First-principles data

Formula  Case  Theory  Remark  NQCC C_Q for ²H [MHz]  Quadrupolar asymmetry
amorphous indium gallium zinc oxide with an atomic ratio of In:Ga:Zn = 3:1:2  H atom (neighbours Zn at 1.67 Å (which has 4 O), In at 1.81 Å (5 O); nearest O at 2.48 and 2.73 Å) at an O vacancy holding one H (charge -1; as H on metal; the missing O was bonded to 2 In, 1 Ga and 1 Zn; nearest metals Ga at 1.9 Å, Zn at 1.9 Å, In at 2.1 Å, In at 2.3 Å and In at 3.7 Å)  LAK on r2SCAN geometries  such values missed their lab check, which had only other elements; a learned potential made the glass; metals trap two of the electrons, and in HSE06 such forms are almost never as stable as charge +1  0.086  0.14
amorphous Ga-Zn-O with Ga:Zn = 5:1  H atom (neighbours Ga at 1.55 Å (which has 3 O), Ga at 2.04 Å (4 O); nearest O at 2.40 and 2.53 Å) at interstitial H (charge -1; as H on metal; nearest metals Ga at 1.5 Å, Ga at 2.0 Å, Ga at 3.2 Å, Zn at 3.3 Å and Ga at 3.6 Å)  LAK on r2SCAN geometries  such values missed their lab check, which had only other elements; a learned potential made the glass; usually not the lowest form at this charge; includes a lasting rearrangement of the glass  0.083  0.24
amorphous InGaZnO4 (cooled at 3 K/ps)  H atom (of a hydroxyl; nearest O at 0.968 and 2.46 Å; its O has Zn at 1.96 Å (which has 4 O), Zn at 2.01 Å (5 O)) at an O vacancy holding two H (charge +2; as one H on metal and a hydroxyl; the missing O was bonded to 1 In, 1 Ga and 1 Zn; nearest metals In at 2.0 Å, Ga at 2.0 Å, Zn at 2.5 Å, Zn at 2.9 Å and Ga at 2.9 Å)  r2SCAN  such values missed their lab check, which had only other elements; a learned potential made the glass  0.295  0.02
amorphous indium gallium zinc oxide with an atomic ratio of In:Ga:Zn = 4:2:3  H atom (neighbours Zn at 1.61 Å (which has 4 O), In at 2.05 Å (5 O); nearest O at 2.49 and 2.54 Å) at an O vacancy holding one H (charge -1; as H on metal; the missing O was bonded to 3 In and 1 Zn; nearest metals In at 1.9 Å, In at 2.2 Å, In at 2.2 Å, In at 2.4 Å and Zn at 2.9 Å)  LAK on r2SCAN geometries  such values missed their lab check, which had only other elements; a learned potential made the glass; it may ionize in a larger cell; metals trap two of the electrons, and in HSE06 such forms are almost never as stable as charge +1  0.066  0.11
amorphous indium gallium zinc oxide with an atomic ratio of In:Ga:Zn = 1:1:4  H atom (neighbours Ga at 1.61 Å (which has 3 O), Zn at 2.04 Å (4 O), Zn at 2.21 Å (4 O); nearest O at 2.52 and 2.60 Å) at an O vacancy holding two H (charge 0; as two H on metals; the missing O was bonded to 2 Ga and 1 Zn; nearest metals Zn at 1.9 Å, Ga at 1.9 Å, Ga at 2.1 Å, Ga at 3.0 Å and Ga at 3.1 Å)  HSE06 on r2SCAN geometries  such values missed their lab check, which had only other elements; a learned potential made the glass; includes a lasting rearrangement of the glass  0.065  0.21
amorphous indium gallium zinc oxide with an atomic ratio of In:Ga:Zn = 1:3:2  H atom (neighbours Ga at 1.80 Å (which has 4 O), In at 2.04 Å (5 O), In at 2.25 Å (4 O); nearest O at 2.38 and 2.40 Å) at an O vacancy holding one H (charge +1; as H on metal; the missing O was bonded to 2 In and 1 Ga; nearest metals Ga at 1.8 Å, In at 2.1 Å, In at 2.2 Å, Ga at 3.1 Å and Ga at 3.2 Å)  r2SCAN  such values missed their lab check, which had only other elements; a learned potential made the glass  -0.032  0.51
amorphous indium gallium zinc oxide with an atomic ratio of In:Ga:Zn = 1:1:2  H atom (of a hydroxyl; nearest O at 0.995 and 1.81 Å; its O has Ga at 1.93 Å (which has 4 O), Zn at 2.06 Å (4 O), Zn at 2.23 Å (5 O)) at an O vacancy holding two H (charge +2; as one H on metal and a hydroxyl; the missing O was bonded to 1 In, 1 Ga and 2 Zn; nearest metals In at 2.0 Å, Zn at 2.2 Å, Zn at 2.4 Å, Ga at 2.6 Å and Zn at 3.5 Å)  LAK on r2SCAN geometries  such values missed their lab check, which had only other elements; a learned potential made the glass; includes a lasting rearrangement of the glass  0.207  0.04
amorphous In-Ga-Zn oxide (In:Ga:Zn = 1:2:1)  H atom (neighbours Ga at 1.58 Å (which has 3 O), Zn at 2.05 Å (4 O); nearest O at 2.40 and 2.52 Å) at interstitial H (charge -1; as H on metal; nearest metals Ga at 1.6 Å, Zn at 2.1 Å, Ga at 2.7 Å, Ga at 3.1 Å and Ga at 3.2 Å)  HSE06 on r2SCAN geometries  such values missed their lab check, which had only other elements; a learned potential made the glass; usually not the lowest form at this charge; includes a lasting rearrangement of the glass  0.073  0.21